[PBEsol] AgBiCl4, sheet, +4% uniaxial strain along a shortest lattice vector, other dimensions held: average distance from each atom to its closest neighbor = 2.709 Å, height difference Δz between the highest and lowest atoms = 3.089 Å, shortest center-to-vertex distance in the Bi coordination polyhedron = 2.680 Å, maximum distance from Bi to its first-shell neighbors = 2.761 Å